Calculated properties

1. AlTi2O5 [Cmcm]: r2SCAN net moment 0.12 μB per atom
2. Ag4In [#62]: r2SCAN volume 18.1 Å³ per atom
3. anhydrite (CaSO4): r2SCAN density 2.97 g/cm³, energy above competing phases -255 meV/atom, cohesive energy 5.13 eV/atom [measured: density 2.96 g/cm³ (anhydrous), cohesive energy 2887.8 kJ/mol, or 4.9883 eV per atom (298 K, enthalpy of atomisation at 298.15 K)]
4. La4Co2Sn5(001) [#38]: r2SCAN (remark: on the La side of (001), O next to La, H to La and Sn) barrier to splitting adsorbed H2O in r2SCAN 0.49 eV, transition-state energy for splitting H2O in r2SCAN -0.205 eV